Within GGA-PBEsol, PbZnTeO<sub>6</sub> [P312] is found to have a volume of 11.9 Å³/atom. AlCuRu<sub>2</sub> [P2/m] was studied in OFR2, where its volume equals 13.1 Å³/atom.